Computed values

We ran r2SCAN meta-GGA on a (100) slab of tetragonal BaMgBiH [No. 129] (9.4 Å thick layer) and found that its γ_surf is 0.62 J/m^2.
We ran HISS on the (110) surface of V2MoAu [P4/mmm] (6.6 Å film) (remark: doubtful: it includes the strain energy of another functional's geometry) and found that its γ_surf is 2.24 J/m^2.